{"formula": "MgCp2 adsorbed on bare cubic TaN(100), distorted", "case": "molecular adsorption, coverage 0.65 nm⁻²", "xc": "r2SCAN+rVV10", "remark": "partly dissociated, with a bond stretched by over 18%; the thin slab distorts; the surface is metastable, as it has a lower form", "length of the shortest adsorbate-to-surface C-Ta bond [angstrom]": 2.56, "length of the shortest adsorbate-to-surface Mg-N bond [angstrom]": 2.06, "maximum change in Mg–C bond length upon adsorption [angstrom]": 0.695, "largest Δd(C-C) on adsorption [angstrom]": -0.024}